Calculated properties

- non-crystalline In-Ga oxide of metal composition In:Ga = 1:2, O atom (neighbours Ga at 1.86 Å (which has 4 O), Ga at 1.93 Å (4 O), Ga at 2.00 Å (5 O)), quenched structure 6, no defects, broadening of 1 eV, energy axis shifted so the ZnO peak matches experiment: r²SCAN with a full core hole (remark: such values missed their lab check; a learned potential made the glass) onset of the O K-edge absorption (where the cross-section reaches 0.25 Mb) 532.80 eV, centroid of the O K-edge absorption (over 528 to 548 eV) 538.81 eV, peak energy of the O K-edge absorption (1st of 3 peaks) 535.2 eV, peak energy of the O K-edge absorption (2nd of 3 peaks) 538.4 eV, peak energy of the O K-edge absorption (3rd of 3 peaks) 546.8 eV
- OH adsorbed on Mo(110) precovered with 5.3 I per nm², 1.12 nm² cell: rev-vdW-DF2 (remark: the layer rearranges into a higher form than its reference, and a lower one may exist) net Bader charge on the adsorbate -0.63 e, work function change on adsorption -0.18 eV, highest harmonic wavenumber of the adsorbate 3596 cm-1
- isolated Rh adatom on Zr(0001): RPBE (remark: the same calculation in r2SCAN+rVV10 missed its lab check on metal adatoms; the adatom is metastable, as it's lower once it enters or rearranges the surface; the program warned about an electronic state; the slab's magnetism may be an artefact) adsorption energy from the free atom (negative if bound) -6.152 eV
- titanium disilicide (TiSi₂) (Cmcm, orthorhombic), B at a vacancy trap on the Ti sublattice, B coordination: 3 Si + 3 Ti, off-lattice host Si: r2SCAN Bader charge of B -1.85 e, Bader volume of B 14.1 Å³
- Ga₂O₃ with an amorphous structure, O atom (neighbours Ga at 1.81 Å (which has 4 O), Ga at 1.82 Å (4 O), Ga at 1.92 Å (3 O); 3.01 Å from the defect) at an O vacancy (charge 0; the missing O was bonded to 3 Ga; nearest metals Ga at 1.6 Å, Ga at 1.6 Å, Ga at 2.7 Å, Ga at 3.1 Å and Ga at 3.6 Å): HSE06 on r²SCAN geometries (remark: such values missed their lab check; a learned potential made the glass) quadrupole coupling C_Q of ¹⁷O 5.64 MHz, field-gradient asymmetry η 0.13
- gaseous LaBr2(NH2), name: amidodibromolanthanum: binary-encounter-Bethe (BEB) theory on G0W0 levels//ωB97X-D3(BJ) (remark: not checked against measurements) peak total electron-impact ionization cross section 17.7 Å², electron energy at the peak of the ionization cross section 62 eV
- H/Si(100)-(2×1) (1 ML, one H per dimer atom), surface Si atom (bonded to 3 Si, and to Co of the adsorbate; level with the adsorbate-free surface's top heavy atom) beside the adsorbed product of the step Si-H* + CoCp(CO)2 → Si-Co(CO)2* + CpH, adsorbed at a surface density of 0.85 × 10¹⁴ per cm²: r²SCAN ΔSCF on r²SCAN+rVV10 geometries (remark: its lab check passed, but had no case like this; the product may have lower forms) core-level Si 2p3/2 binding energy (from the vacuum level of the adsorbate-free surface, calibrated to one measured line) 104.06 eV, core-level Si 2p3/2 binding-energy shift (relative to the substrate's own line) 0.21 eV, initial-state part of the Si 2p3/2 shift (relative to the substrate's own line) 0.33 eV, final-state (screening) part of the Si 2p3/2 shift (relative to the substrate's own line) -0.12 eV
- Si0.5Ge0.5(100), with OH on each dimer's Si and H on its Ge, on alternate sides of the row, surface Si atom (bonded to O, Si and Ge, and to Cl of the adsorbate; 1.5 Å below the adsorbate-free surface's top heavy atom) beside reacted Cl2 (split into Cl (on Ge) and Cl (on Si)), coverage 0.82 per nm²: r²SCAN ΔSCF on r²SCAN+rVV10 geometries (remark: one random arrangement of the alloy; other products may be lower) core-level Si 2p3/2 binding energy (from the vacuum level of the adsorbate-free surface, calibrated to one measured line) 105.35 eV, core-level Si 2p3/2 binding-energy shift (relative to the substrate's own line) 1.71 eV, initial-state part of the Si 2p3/2 shift (relative to the substrate's own line) 1.05 eV, final-state (screening) part of the Si 2p3/2 shift (relative to the substrate's own line) 0.66 eV
- Al(CH3)F2 adsorbed on Al/Ru-terminated RuAl(110): rev-vdW-DF2 (remark: this method missed its lab check on binding energies) harmonic free energy of adsorption at 10 Pa (200 °C) -0.36 eV, harmonic free energy of adsorption at 10 Pa (300 °C) -0.08 eV, harmonic free energy of adsorption at 10 Pa (400 °C) 0.18 eV
- monoclinic hafnium oxide, Hᵢ–Oᵢ pair, total magnetic moment 1 μB for q = -2 and 0 μB for q = -3, metastable configuration at q = -2: DD-r²SCAN (remark: one charge is never the lowest (negative U); the pair isn't bound at some charges; the host also self-traps holes; such values missed their lab check) vertical emission energy if radiative (hole capture at charge -3) 1.68 eV, vertical photoionization energy (hole release from charge -2) 5.42 eV
- a-InGaZnO (In:Ga:Zn = 2:3:1), Ga atom (neighbours O at 1.85, 1.88, 1.89 and 1.91 Å; nearest metal Zn at 2.93 Å; 2.15 Å from the defect) at an O vacancy (charge +2; the missing O was bonded to 1 In and 2 Ga; nearest metals Ga at 1.9 Å, In at 2.0 Å, Ga at 2.2 Å, In at 2.9 Å and Ga at 3.6 Å): LAK on r²SCAN geometries (remark: such values missed their lab check; a learned potential made the glass; includes a lasting rearrangement of the glass) quadrupole coupling C_Q of ⁷¹Ga 29.8 MHz, field-gradient asymmetry η 0.39
- β-Si₃N₄(0001) surface bearing 6.0 OH and 6.0 NH per nm², with 5.3 HF per nm² adsorbed, removal of one surface atom as NH3(g), surface area of 1.50 nm² per cell: rev-vdW-DF2//r²SCAN+rVV10 (remark: not checked against measurements; a rebuilt layer, which a real surface needn't reach; an upper bound; the starting surface has a lower form) removal energy (at the easiest site found, with any ligands taken from the surface) 0.60 eV
- H at an interstitial site in amorphous In-Sn oxide (In:Sn = 9:1 at. ratio), site mean: DD-PBE0 + transition-state theory with r²SCAN prefactors (remark: a learned potential made the glass; not checked against measurements; in r2SCAN it would probably ionise first at some sites; a larger cell would probably lower r2SCAN's barrier at some sites) log10 of the lowest-barrier hop's rate per second (charge -1, H moves among the metals, at 100 °C) 2.9, log10 of the lowest-barrier hop's rate per second (charge -1, H moves among the metals, at 250 °C) 5.7, log10 of the lowest-barrier hop's rate per second (charge -1, H moves among the metals, at 400 °C) 7.3
- interstitial H near the GeO₂/Ge(110) interface, 0.9 Å into the amorphous GeO2 from interface 2, bonded to 1 O at charge +1, bonded to 1 O at charge -1, Fermi level at the VBM of Ge, against H2 molecules: r2SCAN (remark: one site in one model; not checked against measurements) formation energy (charge +1) 0.05 eV
- splitting of SiCl₂CH₂CHCH₂* into CH₂CHCH₂* + SiCl₂* on the mixed cobalt/silicon-terminated CoSi₂(110) surface: harmonic transition-state theory on rev-vdW-DF2 (remark: this method missed its lab check on barriers) log10 of the forward rate constant in s⁻¹ (200 °C) 0.9, log10 of the forward rate constant in s⁻¹ (300 °C) 3.0, log10 of the forward rate constant in s⁻¹ (400 °C) 4.5, log10 of the backward rate constant in s⁻¹ (300 °C, per site at unit coverages) 7.5
- gaseous SiH2(OH), name: dihydrido(hydroxo)silicon: G0W0@ωB97X-D3(BJ)//ωB97X-D3(BJ) (remark: not checked against measurements) binding energy of occupied level 1 (counted from the highest, with levels of like energy grouped) 8.5 eV, binding energy of occupied level 2 (counted from the highest, with levels of like energy grouped) 12.1 eV, binding energy of occupied level 3 (counted from the highest, with levels of like energy grouped) 12.5 eV, binding energy of occupied level 4 (counted from the highest, with levels of like energy grouped) 13.0 eV, binding energy of occupied level 5 (counted from the highest, with levels of like energy grouped) 13.6 eV, binding energy of occupied level 6 (counted from the highest, with levels of like energy grouped) 13.9 eV